Calculated properties

## pristine (-111) facet of m-HfO2, surface Hf atom (bonded to 6 O, and to F of the adsorbate; 1.3 Å below the adsorbate-free surface's top heavy atom) beside reacted HF (split into F (on Hf) and H (on O)), surface coverage 0.76 nm⁻²
PBEsol ΔSCF on r2SCAN+rVV10 geometries results
remark: its lab check passed, but had no case like this; other products may be lower; less sure for a transition metal in a compound
ΔBE(Hf 4f7/2) vs. the substrate peak: -0.04 eV